Simulation summary

Within r2SCAN+rVV10, the reaction AlCl* + F* + HCl(g) → AlCl2* + HF(g) at a top Al atom (originally bonded to 3 F and 3 O) on fluorinated (0001)-oriented alpha-phase Al2O3, fluorine areal density 10.2×10¹⁴ cm⁻² (for a reconstructed variant of the surface, lateral cell area 1.37 nm²) (remark: not checked against measurements; a state may be metastable; the starting site has a lower form; the surface has many rebuilt forms, and lower ones may exist) is found to have an energy of reaction for ligand uptake of 0.46 eV.
The reaction Ca* + HCOOH(g) → Ca(HCOO)* + H* (on O) at a top Ca atom (originally bonded to 5 O) on bare CaO(100) (1.37 nm² cell) was studied in RPBE//r2SCAN+rVV10 (remark: not checked against measurements), where its energy of reaction for ligand uptake equals -1.61 eV.
The reaction Zr* + F* + Al(CH3)3(g) → Zr(CH3)* + AlF(CH3)2(g) at a top Zr atom (originally bonded to 6 F) on amorphous ZrF4 (a-ZrF4) (1.39 nm² supercell) was studied in r2SCAN+rVV10 (remark: not checked against measurements; one site of one small amorphous model), where its energy of reaction for ligand uptake equals 0.39 eV.
The reaction Al(HCOO)* + F* + HCOOH(g) → Al(HCOO)2* + HF(g) at a top Al atom (originally bonded to 4 F and 2 O) on amorphous AlOF (in a rebuilt form of the surface, 1.39 nm² cell) was studied in rev-vdW-DF2//r2SCAN+rVV10 (remark: not checked against measurements; a state may be metastable; one site of one small amorphous model), where its energy of reaction for ligand uptake equals 0.14 eV.